Formula & Space group & Case & Functional & Result \\
\hline
alpha-PbO2-type GeO$_2$ & - & -0.75% biaxial strain in the (001) plane & r2SCAN & energy relative to the unstrained cell 1.570 meV/atom; mean in-plane stress, positive in tension -3.726 GPa \\
BiSb$_3$STe$_5$ & Pm, no. 6 & +2.4% uniaxial strain along [001], other dimensions held & rVV10 & energy relative to the unstrained cell 2.220 meV/atom; uniaxial stress, positive in tension 0.824 GPa \\
C & Fd-3m, no. 227 & +1.2% biaxial strain in the (110) plane & PET-OMAD-S (machine-learned potential) & energy relative to the unstrained cell 5.731 meV/atom; mean in-plane stress, positive in tension 13.36 GPa \\
Ca$_2$SF$_2$ & P-3m1, no. 164 & +4.5% shear strain between [0001] and [1-100] & vdW-DF2 & energy relative to the unstrained cell 5.239 meV/atom; shear stress 2.027 GPa \\
NaZnSeH & R-3m, no. 166 & -0.75% biaxial strain in the (11-20) plane & PET-OMAD-S (machine-learned potential) & energy relative to the unstrained cell 0.395 meV/atom; mean in-plane stress, positive in tension -0.476 GPa \\
Ca$_6$S$_5$Se & C2/m, no. 12 & -1% uniaxial strain along [100] & r2SCAN & energy relative to the unstrained cell 0.696 meV/atom; uniaxial stress, positive in tension -0.949 GPa \\
KClF$_6$ & R-3, no. 148 & +0.75% uniaxial strain along [11-20] & r2SCAN & energy relative to the unstrained cell 0.071 meV/atom; uniaxial stress, positive in tension 0.212 GPa \\
Ba$_4$BiAsO$_8$ & Cmmm, no. 65 & +1.5% uniaxial strain along [100] & MACE-MPA-0 (machine-learned potential) & energy relative to the unstrained cell 1.127 meV/atom; uniaxial stress, positive in tension 1.345 GPa \\